Computed values

MgHg3Se4 (P-43m), Se on Hg's site
functional: HSE06 hybrid DFT
charge-state transition level (2+/+) referenced to the VBM: 0.34 eV
charge-state transition level (2+/+) under the CBM: 0.43 eV
charge-state transition level (+/0) referenced to the VBM: 0.38 eV
donor ionization energy (+/0): 0.38 eV

monoclinic LaCF(100) surface (No. 12), outermost layer La, subsurface F and, on the other side, outermost layer C, subsurface C
functional: r2SCAN meta-GGA
mean surface excess energy per unit area: 1.16 J m⁻²
half the trace of the mean surface stress tensor (tensile positive): -0.2 N/m

CuAlxIn1−xSe2 (x = 0.875) (No. 122), random alloy
functional: HSE06 hybrid DFT
calculated Eg: 1.99 eV

double perovskite Ca2CrSbO6(001) surface, outermost layer Ca2O2, subsurface 2 O, from the bulk band edges
functional: HSE06 hybrid DFT
ionization potential: 4.66 eV

half-Heusler YPdSb (No. 216), Sb vacancy defect, at the defect's most favorable μ limit
functional: r2SCAN with HSE06 band edges
formation energy in the +2 charge state with the Fermi level at the valence band maximum: 3.17 eV
formation energy in the +1 charge state with the Fermi level at the valence band maximum: 2.54 eV
formation energy in the 0 charge state with the Fermi level at the valence band maximum: 2.75 eV

monoclinic La2SiO5 (No. 14), H interstitial
functional: HSE06 hybrid DFT
remark: further charges may be stable
charge-state transition level (+/-) referenced to the VBM: 3.98 eV
charge-state transition level (+/-) under the CBM: 2.25 eV

CdTe1−xSx (x = 0.514) (No. 216), random alloy
functional: r2SCAN+rVV10
V/N: 29.3 Å³/atom

orthorhombic BaSr2O3 (No. 71)
functional: r2SCAN meta-GGA
nearest-neighbour bond length d(Sr–O): 2.54 angstrom
nearest-neighbour bond length d(Ba–O): 2.65 angstrom

half-Heusler TaRuSb, Ta vacancy defect
functional: r2SCAN with HSE06 band edges
PL band width W(300 K) for hole capture by the 0 state: 0.25 eV

monoclinic ZrO2, neutral O vacancy defect (on the site with bonds of Zr 2.05, Zr 2.07, Zr 2.16 Å), charge state 0
functional: CCSD(T) embedded in RPA+
remark: this method missed its lab check
E_form vs. ½ O2(g): 6.90 eV

monoclinic BaZnGaF7 (No. 14), Ga antisite on the Zn site, at the defect's most favorable μ limit
functional: r2SCAN with HSE06 band edges
remark: further charges may be stable
ΔHf (EF = E_VBM + Eg/2): -1.16 eV

monoclinic MnGa2F6(110) surface (No. 15), outermost layer F, subsurface Ga and F, from the bulk band edges
functional: HSE06 hybrid DFT
ionization potential: 8.73 eV

wurtzite AlN (P63mc), Be on Al's site next to Mg on Al's site
functional: PBE0
charge-state transition level (+/0) referenced to the VBM: 0.41 eV
acceptor ionization energy (0/-): 1.14 eV
charge-state transition level (-/2-) referenced to the VBM: 2.02 eV

triclinic CaGe2O5 (No. 2), La dopant on a Ca site
functional: HSE06 hybrid DFT
charge-state transition level (+/0) referenced to the VBM: 4.58 eV
donor ionization energy (+/0): 0.04 eV

triclinic ScPSe3S (No. 2), F dopant on a Se site, 2i site, fractional coordinates 0.12, 0.54, 0.79, growth regime where this defect forms most readily
functional: r2SCAN+rVV10 with HSE06 band edges
formation energy in the +1 charge state with the Fermi level at the valence band maximum: 0.37 eV
formation energy in the 0 charge state with the Fermi level at the valence band maximum: 1.39 eV
formation energy in the -1 charge state with the Fermi level at the valence band maximum: 2.51 eV

monoclinic LuBiO3 (No. 15)
functional: r2SCAN with HSE06 band edges
p-type limit of EF − EV: 1.45 eV

orthorhombic K2MoOCl5(011) surface (No. 62), outermost layer KCl, subsurface Cl and OCl, from the bulk band edges
functional: HSE06 hybrid DFT
ionization potential: 6.92 eV

Sc3Se (Cmcm), (010) surface, ending in Se over 2 Sc
functional: r2SCAN meta-GGA
surface formation energy: 0.94 J m⁻²

orthorhombic Si2N2O, diffusion of interstitial B, charge state +3
functional: RPA+ on HSE06's orbitals
remark: this method missed its lab check
energy barrier to migration along [0 0 1]: 1.54 eV

AlF3 (Cmcm), S on F's site, site 16h at 0.18 0.11 0.53, in the growth that favours it most
functional: r2SCAN with HSE06 band edges
remark: further charges may be stable
ΔHf (EF = E_VBM + Eg/2): 2.43 eV

tetradymite-type Bi2TeSe2, Te vacancy defect, at the defect's most favorable μ limit
functional: r2SCAN+rVV10 with HSE06 band edges
formation energy in the +2 charge state with the Fermi level at the valence band maximum: -0.11 eV
formation energy in the +1 charge state with the Fermi level at the valence band maximum: 0.74 eV
formation energy in the 0 charge state with the Fermi level at the valence band maximum: 1.41 eV

LiRhGa2 (Fm-3m), (110) surface, ending in LiRhGa2 over LiRhGa2
functional: r2SCAN meta-GGA
surface formation energy: 1.03 J m⁻²

hexagonal C3H3InO6 (No. 173), H self-interstitial, in equilibrium with the host's decomposition products
functional: r2SCAN+rVV10 with HSE06 band edges
ΔHf (EF = E_VBM + Eg/2): 1.25 eV

rhombohedral Li4TaNb3O12 (No. 146), Li antisite on the Ta site
functional: r2SCAN with HSE06 band edges
charge-state transition level (+/0) referenced to the VBM: 1.80 eV
donor ionization energy (+/0): 3.24 eV
charge-state transition level (0/4-) referenced to the VBM: 2.05 eV
charge-state transition level (0/4-) under the CBM: 2.99 eV

orthorhombic Ta2Pd3Se8 (No. 55), Ti dopant on a Ta site
functional: r2SCAN with HSE06 band edges
acceptor ionization energy (0/-): 0.11 eV
charge-state transition level (0/-) under the CBM: 1.12 eV

monoclinic YCu2O4(111) surface (No. 15), outermost layer Cu, subsurface O, from the bulk band edges
functional: HSE06 hybrid DFT
electron affinity: 4.10 eV

trigonal YF3 (No. 165), F self-interstitial
functional: r2SCAN with HSE06 band edges
0–0 transition energy for electron capture starting from charge state 0: 7.67 eV
Franck–Condon relaxation energy on electron trapping by the 0 charge state: 2.62 eV
peak photon energy emitted if electron capture by the 0 charge state is radiative: 5.05 eV
FWHM at 300 K of the luminescence from electron capture by a centre of charge 0: 1.03 eV

orthorhombic InWO4 (No. 65), neutral In vacancy defect, in the indium-rich limit
functional: r2SCAN+U
formation energy: 3.93 eV

CuAlxIn1−xSe2 (x = 0.5) (No. 122), random alloy
functional: r2SCAN meta-GGA
mean Al–Se NN distance: 2.42 angstrom
mean In–Se NN distance: 2.60 angstrom

orthorhombic ZnSiN2 (Pna21), (010) surface, ending in N over ZnSi, from the bulk band edges
functional: r2SCAN meta-GGA
ionization potential: 6.54 eV

NaCl-type TbP
functional: r2SCAN meta-GGA
E_f: -1.87 eV atom⁻¹

trigonal Sc4In2O9 (No. 165), H interstitial
functional: r2SCAN with HSE06 band edges
charge-state transition level (+/-) referenced to the VBM: 3.98 eV
charge-state transition level (+/-) under the CBM: 1.45 eV